Computed values

A sheet of Sn3GeS4Se4 was studied in DFT-r2SCAN, where its ionization potential equals 6.28 eV.
Cu2GeS3 (copper germanium sulphide) (Imm2, No. 44) was studied in optB88-vdW, where its density of states within about 0.4 eV of the Fermi level equals 0.145 states/eV per atom.
Within PBEsol+U, KLiZnO2(110) surface (C2/m, No. 12) (9.4 Å film) is found to have a theoretical band gap of 1.84 eV.
Within DFT-HSE06, Ca2Al7Ga (C222) (remark: doubtful: it includes the strain energy of another functional's geometry) is found to have an energy of mixing from CaAl4 and CaGa4 in the I4/mmm structure of 7.259 meV/atom.
A neutral missing zinc atom (VZn) (site 3 of 3) in Be2HgZn3Te6 (Cm, No. 8) (36-atom cell, from the pure elements) was studied in PET-OMat-S+D3(BJ) (machine-learned potential), where its formation energy equals 1.73 eV.
Within r2SCAN0, Zn3S2Te (R3m) is found to have a theoretical widest gap near the Fermi level of 2.286 eV and a theoretical gap between filled and empty levels of 2.286 eV.
SrB2C2(101) surface (I4/mcm, No. 140) (8.9 Å film) was studied in DFT-r2SCAN, where its electron affinity equals 2.97 eV.
NiVO4 (C2/m, No. 12) was studied in PBEsol+DMFT, where its largest lasting moment of a d shell in the paramagnet equals 0.742 μB, its largest instantaneous moment of a d shell equals 1.393 μB and its mass enhancement of the quasiparticles equals 2.272.
Within DFT-HSE06, the (110) surface of TaPd2Cu (P4/mmm) (8.0 Å film) is found to have a theoretical band gap of 0.00 eV.
Within DFT-r2SCAN, a substitutional mercury impurity at the aluminum site (HgAl) in ZrAgAl (P6_3/mmc, No. 194) (1 in 12) is found to have a lattice constant a of 4.578 Å, a lattice constant c of 6.174 Å, a mean distance from the doped site to its 3 nearest neighbours of 2.729 Å and a change in volume per atom of 0.231 %.
LaPdZn2Si(100) surface (Imm2, No. 44) (8.5 Å film) was studied in MGGAC, where its density of states within about 0.2 eV of the Fermi level equals 0.427 states/eV per atom.
Within DFT-PBEsol, a (010)-oriented film of IrCo (about 8 Å thick ({0001} on the underlying hexagonal axes)) is found to have a density of states within about 0.2 eV of the Fermi level of 1.403 states/eV per atom, a spin polarisation near the Fermi level of -11.86 % and a largest spin moment on one atom of 1.487 μB.
SrCaYAgSe4 (P2/m) was studied in MS-PBEl, where its hole mass (harmonic mean over directions) equals 0.602 m_e.
ZrIr2(001) surface (I4_1/amd, No. 141) (6.2 Å film) was studied in r2SCAN+SOC, where its work function equals 4.68 eV.
Within PBEsol+SOC, Ge6TeS5 (Cm, No. 8) (remark: doubtful: it includes the strain energy of another functional's geometry) is found to have a formation energy of -0.23 eV per atom.
Within HISS+SOC, the (010) surface of Y2ScGaN4 (C2/m) (8.1 Å film) is found to have an ionization potential of 4.15 eV.
Within optB88-vdW, a (100)-oriented film of Rb2NbO3F (about 10 Å thick, with K for the outermost Rb) is found to have an ionization potential of 4.37 eV.
Within PBEsol0, Cs3K2AgBi2 (C2/m) is found to have a theoretical band gap of 1.49 eV.
Within DFT-PBEsol, a neutral Ti vacancy in Sc3Ti2TaN6 (C2/m) (36-atom cell) is found to have a density of states within about 0.4 eV of the Fermi level of 0.246 states/eV per atom.
Within DFT-HSE06, a substitutional magnesium impurity at the zinc site (MgZn) (6-fold site) in ScZn2 (P6_3/mmc, No. 194) (1 in 24) is found to have a density of states within about 0.4 eV of the Fermi level of 0.584 states/eV per atom.
Within MACE-MPA-0 (machine-learned potential), Ba6NiAu (P-31c, No. 163) is found to have an elastic constant C44 of 6.93 GPa, a Poisson's ratio (Hill average) of 0.264, a longitudinal speed of sound in a polycrystal of 2.223 km/s, a transverse speed of sound in a polycrystal of 1.259 km/s and an elastic Debye temperature of 112.4 K.
Within mBEEF, a neutral missing uranium atom (VU) in USn3 (P4/mmm, No. 123) (32-atom cell) (remark: doubtful) is found to have a net spin moment of the cell of 3.047 μB.
Within LAK, Sc3RhNi2SiGe2 (Amm2, No. 38) (remark: doubtful: it includes the strain energy of another functional's geometry) is found to have a formation energy of -0.83 eV per atom.
Sn2PtSe6 (C2/m, No. 12) was studied in HSE06+D3, where its mean distance from Se to its 3 nearest neighbours equals 2.628 Å.
Mg2Au3AgHg3 (Cm) was studied in MACE-MPA-0 (machine-learned potential), where its shear modulus (Hill average) equals 12.80 GPa, its Young's modulus (Hill average) equals 36.02 GPa, its highest zone-centre vibration of the computed cell equals 191.9 cm⁻¹, its Poisson's ratio (Hill average) equals 0.408, its longitudinal speed of sound in a polycrystal equals 2.539 km/s and its transverse speed of sound in a polycrystal equals 1.003 km/s.
Within mBEEF, RuPtNi2 (P4/mmm, No. 123) is found to have a density of states within about 0.2 eV of the Fermi level of 0.881 states/eV per atom.
Within PET-OMat-S (machine-learned potential), BaAg2Bi2 (P2_1/m, No. 11) is found to have a formation energy of -0.40 eV per atom.
Within DFT-PBEsol, a neutral missing tantalum atom (Va_Ta) (site 1 of 2) in HfTa2V3C6 (P4mm, No. 99) (48-atom cell) is found to have a density of states within about 0.4 eV of the Fermi level of 0.403 states/eV per atom.
Within DFT-r2SCAN, LaRuIrP2 (P4/nmm, No. 129) is found to have a lattice constant a of 4.226 Å and a lattice constant c of 9.508 Å.
Within r2SCAN+rVV10, a neutral missing barium atom (VBa) (site 1 of 2) in Ba3Ti2MnO9 (P-3m1, No. 164) (45-atom cell) (remark: doubtful) is found to have a net spin moment of the cell of 7.009 μB.
A neutral missing carbon atom (VC) in Sc3C2Sb (P6_3/mmc, No. 194) (36-atom cell, from the pure elements) was studied in PET-OMat-S (machine-learned potential), where its formation energy equals 0.17 eV.
Within DFT-PBEsol, a substitutional sulfur impurity at the oxygen site (S_O) (site 2 of 4) in VP2O7 (P1, No. 1) (1 in 28) (remark: doubtful: it relaxed to a cell whose proportions differ from the given one's by over 8%) is found to have a net spin moment of the cell of 4 μB and a largest spin moment on one atom of 0.733 μB.